RPBE//r²SCAN+rVV10 predicts that the reaction AsH2* + H* → AsH* + H2(g) (elimination from an adsorbed fragment; the group's H leaves with the other site's H) at two bonded surface atoms (Ge-AsH2 and Ge-H) on H-covered Ge(110) surface, apart from the reacting sites (1.36 nm² surface cell) (remark: not checked against measurements; the path's product lies well above the lowest) has a reverse barrier (from the adsorbed products) of 0.08 eV. a mean-field microkinetic model on optB88-vdW//rev-vdW-DF2 (worse than guessing on published processes) predicts that thermal ALD of CuAl on Al/Cu-terminated η2-CuAl(001) (axes b < c < a) from Cu(hfac)2, then Al(CH3)3, then H2 (doses: 10 Pa for 2 s then 100 Pa for 10 s then 100 Pa for 10 s, with 5 s purges, hfac: hexafluoroacetylacetonate) (remark: this model missed its lab check; the precursor already loosens a ligand as it lands; the model has no sink for the precursor's carbon, so any that stays limits growth; saturation is unsure, as dense layers rebuild the surface; no growth of CuAl, with solid Al2O3 favoured; that may be false, as this functional puts deposition too far uphill; not yet steady) has a net Al growth per cycle (200 °C) of 0.00 atoms/nm² and a net Cu growth per cycle (200 °C) of 0.00 atoms/nm². DD-RSH-CAM gives a ruthenium interstitial in ordered AlSb0.75As0.25 (P-43m) (ordered alloy) (remark: a lower state may be missing; spin-orbit coupling matters here, and is left out; less sure for a partly filled d or f shell; a charge may not be stable; this method missed its lab check) a transition level above valence band (+2/+1) of 0.19 eV and a transition level below conduction band (+2/+1) of 1.28 eV. LAK on r²SCAN geometries gives an In atom (bonded to 6 O; 3.55 Å from the defect) at an O vacancy holding one H (charge +1; as H on metal; the missing O was bonded to 3 In; nearest metals In at 2.0 Å, In at 2.0 Å, In at 2.2 Å, Zn at 3.3 Å and In at 3.6 Å) in amorphous oxide of In and Zn in the atomic ratio 5:1 (remark: such values missed their lab check, which had only other elements; a learned potential made the glass) a quadrupole coupling C_Q of ¹¹⁵In of -280 MHz. binary-encounter-Bethe (BEB) theory on G0W0 levels//ωB97X-D3(BJ) gives gaseous WF6(PMe3) (name: hexafluoro(trimethylphosphine)tungsten) (remark: not checked against measurements) a total electron-impact ionization cross section at 100 eV of 23.3 Å², a total electron-impact ionization cross section at 200 eV of 20.1 Å², a total electron-impact ionization cross section at 500 eV of 12.7 Å² and a total electron-impact ionization cross section at 1000 eV of 7.92 Å². harmonic transition-state theory on RPBE//rev-vdW-DF2 predicts that the reaction TiCl4* + SiI3* → TiCl3* + SiClI3* on the Si/Ti-terminated Ti5Si3(0001) surface (remark: the program warned about an electronic state; close to its periodic image, so may depend on the cell's size; a much lower path may exist; the path's real top is probably higher; only an estimate, as no saddle converged) has a log10 of the forward rate constant in s⁻¹ (200 °C, per site at unit coverages) of -12.8, a log10 of the forward rate constant in s⁻¹ (300 °C, per site at unit coverages) of -8.3 and a log10 of the forward rate constant in s⁻¹ (400 °C, per site at unit coverages) of -5.2. HSE06 on r²SCAN geometries predicts that an O atom (bonded to 3 Ga; 2.50 Å from the defect) at interstitial H (charge -1; as H on metal; nearest metals Ga at 1.7 Å, Ga at 1.8 Å, Ga at 2.6 Å, Ga at 2.9 Å and Ga at 3.2 Å) in a-Ga2O3 (remark: such values missed their lab check; a learned potential made the glass; usually not the lowest form at this charge) has a quadrupole coupling C_Q of ¹⁷O of 5.96 MHz. HSE06 on r²SCAN geometries predicts that Si3Ge in the P-4m2 structure with 1.04% substitution of Si by P (dopant density 3.8×10²⁰ cm⁻³) (ordered alloy, neutral dopant array, 4 Si nearest neighbours, unrelaxed cell (undoped r2SCAN lattice), site symmetry -42m, SOC off) (remark: not checked against measurements; another form is close in energy, and other methods may prefer it) has a Fermi level above the conduction band edge (undoped host with as many electrons in rigid bands) of 0.297 eV and a density of states at the Fermi level (undoped host with as many electrons in rigid bands) of 3e+21 per eV per cm³. PW6B95-D3(BJ)//ωB97X-D3(BJ) gives the gas-phase oxidative addition CuCl + HBr → CuHBrCl (remark: the same calculation in ωB97M-V missed its lab check on activation energies) an activation enthalpy at 298 K (from separated reactants, triplet path) of 218.3 kJ/mol. ωB97M-V//ωB97X-D3(BJ) predicts that gaseous Nb(OH)(OiPr)2 (name: hydroxodiisopropoxoniobium) (remark: not checked against measurements; a ground state's spin is unsure) has an adiabatic ionization energy of 5.74 eV. ωB97M-V/C-PCM//B3LYP-D4 gives the aqueous cleavage of the Zr-O bond of ZrF3-OZr(OH)3 (a cluster model of ZrO2) by water (3 further explicit waters, in pure water, hydrolysis) (remark: this method missed its lab check; includes the metal's uptake of water; the metal may hold too few waters; forms with a further bridge, which can be much lower, were left out) a Gibbs energy of the reactant complex relative to the separated reactants (25 °C) of -160.6 kJ/mol and a Gibbs energy of the transition state relative to the separated reactants (Zr-O breaks, 25 °C) of -99.0 kJ/mol. RPBE gives diffusion of the pair of substitutional S and a vacancy on Si sites along the (103)[010] symmetric tilt grain boundary in C11b MoSi2 (remark: not checked against measurements) a migration barrier (along [010]) of 1.85 eV, a migration barrier (along [-301]) of 2.29 eV, a migration barrier in the easiest direction minus the bulk's of 0.80 eV and a migration barrier in the easiest direction minus the bulk's, plus the segregation energy of -0.46 eV. r²SCAN with HSE06 band edges predicts that a fluorine interstitial in orthorhombic tritantalum pentanitride (F chemical potential of -3.83 eV relative to its elemental reference) (remark: a lower state may be missing; not checked against measurements) has a formation energy with Fermi level at valence band top (charge +4) of -0.91 eV. ωB97M-V//ωB97X-D3(BJ) predicts that the gas-phase ligand exchange Ir(acac)(cod) + SiH(CH3)3 → IrH(cod) + Si(CH3)3(OC(CH3)(CHC(CH3)(O))) (acac: acetylacetonate, cod: 1,5-cyclooctadiene) has a Eckart tunneling factor at the highest transition state (100 °C) of 1, a Eckart tunneling factor at the highest transition state (200 °C) of 1, a Eckart tunneling factor at the highest transition state (300 °C) of 1 and a Eckart tunneling factor at the highest transition state (400 °C) of 1. r²SCAN on HSE06 geometries gives a tin–nickel defect pair (Sn_Si–Ni_i) in diamond cubic elemental silicon (Fd-3m) (charge +1, spin 1/2, about Cs symmetry, nucleus: Ni with 5 Si at 2.26 to 2.38 Å and 1 Sn at 2.52 Å, part of the defect and with the most spin) (remark: sensitive to the k-mesh) a net spin on the atom (in its Voronoi cell) of 0.166 electrons. rev-vdW-DF2 predicts that a bilayer of BiTeBr (Te-Bi-Br from the bottom) on BiTeBr (Br-Bi-Te from the bottom) in AcB CbA stacking (atomic planes listed from the bottom, A/B/C for anions and a/b/c for cations) (remark: not checked against measurements) has an interlayer shear mode of rigid layers of 11.1 cm-1 and an interlayer breathing mode of rigid layers of 23.1 cm-1. PBEsol gives the band of the symmetric W-F stretch of F bonded to Ru and W (one mode per cell) at the reacting site after the step WF5* → WF4* + F* (earlier: WF6 dissociates at its bond to F) on bare Ru(0001) (1.0 nm² cell) (remark: not checked against measurements; the product may have lower forms) an infrared intensity (per cell, field normal to the surface) of 1.6 km/mol. r2SCAN predicts that an O atom (bonded to 3 In and 1 Zn; 3.64 Å from the defect) at an O vacancy with one H 4.2 Å away (charge +1; as H on metal; the missing O was bonded to 3 In and 1 Zn; the metals nearest to the vacant site are In at 2.0 Å, In at 2.3 Å, In at 2.5 Å, Zn at 2.6 Å and Zn at 2.6 Å) in amorphous In-Zn oxide (In:Zn = 1:1) (remark: such values missed their lab check; a learned potential made the glass) has a quadrupole coupling C_Q of ¹⁷O of 2.00 MHz and a field-gradient asymmetry η of 0.53. rev-vdW-DF2 predicts that the reaction Zr(CH3O)(MeCp)2(CH3)(g) + 2 SiHCl3(g) + H2(g) → ZrSi2(s) + MeCpH(g) + cyclo[C(CH2)CHCHCHCH](g) + 1/2 C2H4(g) + HCHO(g) + 6 HCl(g) (MeCpH: 1-methylcyclopentadiene) (remark: this method missed its lab check, putting depositions too far uphill) has an electronic reaction energy of 9.04 eV, a reaction free energy with each gas at 1 bar (200 °C) of 4.87 eV, a reaction free energy with each gas at 1 bar (300 °C) of 4.09 eV and a reaction free energy with each gas at 1 bar (400 °C) of 3.32 eV. r²SCAN+rVV10 predicts that ZrO2 in space group Pca2₁ (No. 29) ((101)-oriented layer strained biaxially by -1%, whole-crystal polarization flip where former spacer layers turn polar and former polar layers turn into spacers) (remark: not checked against measurements) has a spontaneous polarization (half the charge switched along c) of 56.2 μC/cm² and a spontaneous polarization (normal to the film) of 40.9 μC/cm². LAK on r²SCAN geometries predicts that an O atom (bonded to 1 In and 3 Zn; 3.09 Å from the defect) at interstitial H (charge -1; as a hydroxyl; nearest metals Zn at 2.0 Å, Zn at 2.3 Å, Zn at 2.5 Å, Zn at 2.5 Å and Zn at 2.8 Å) in amorphous oxide of In and Zn in the atomic ratio 1:5 (remark: such values missed their lab check; a learned potential made the glass; it may ionize in a larger cell; metals trap two of the electrons, and in HSE06 such forms are almost never as stable as charge +1; the sign means little, as η is near 1) has a quadrupole coupling C_Q of ¹⁷O of 1.92 MHz. r2SCAN predicts that titanium(IV) oxide (P42/mnm) (rutile-type, (010)[001] shear, all other stress components relaxed) (remark: past the first instability in r2SCAN) has a volume change (at 24.5% shear strain) of 1.3 %, a volume change (at 28% shear strain) of 1.7 %, a volume change (at 31.5% shear strain) of 2.2 %, a volume change (at 33.4% shear strain) of 2.5 %, a volume change (at 35% shear strain) of 2.8 % and a volume change (at 36.8% shear strain) of 3.3 %. harmonic transition-state theory on rev-vdW-DF2 gives the reaction TiCp2* → Ti(cyclo[CCHCHCHCH])(Cp)* + H* on Si-terminated TiSi(210) (axes b < c < a) (remark: this method missed its lab check on barriers; the surface itself rearranges) a log10 of the forward rate constant in s⁻¹ (200 °C) of 8.5, a log10 of the forward rate constant in s⁻¹ (300 °C) of 9.5 and a log10 of the forward rate constant in s⁻¹ (400 °C) of 10.2. rev-vdW-DF2 predicts that c-[CH(O)CHCHCHCH]* + O* → c-[CCHCH(O)CHCH]* + OH* on Rh(100) (remark: this method missed its lab check) has an activation barrier from the separately adsorbed reactants of 1.43 eV.